DFT results

formula, symmetry, case, theory, ionization potential [eV]
CrV3O9, C2/c, "(100) surface plane, terminated by half a layer of Cr over O, from the bulk band edges", HSE06, 7.88
sillenite Bi12SiO20, -, "(110) surface plane, terminated by Bi over 3 O, from the bulk band edges", HSE06, 6.13